First-principles data

compound	case	method	remark	Fermi level position above the Al0.25Ga0.75N VBM where the stable charge state changes between +3 and +1 [eV]	Fermi level position above the Al0.25Ga0.75N VBM where the stable charge state changes between +1 and 0 [eV]	Fermi level position above the Al0.25Ga0.75N VBM where the stable charge state changes between 0 and -1 [eV]
N vacancy near the interface of a Si3N4 layer on the polar faces of Al0.25Ga0.75N	interface 1: metal-face Al0.25Ga0.75N(0001)/Si3N4, 1.4 Å into Al0.25Ga0.75N	HSE06	one site in one model; this method missed its lab check	0.65	3.26	3.48